First-principles data

At the rev-vdW-DF2 level, the elementary step H2(ads) + F(ads) → HF(ads) + H(ads) on Mo(321) shows a breaking H–H bond length in the transition state of 1.22 Å, a H···F distance in the TS geometry (bond making) of 1.03 Å, a magnitude of the TS imaginary frequency with the slab atoms held fixed of 185 1/cm, a net Bader charge of the adsorbate at the transition state of -0.58 e and a ΔE_ZPE‡ for the forward reaction of 0.01 eV.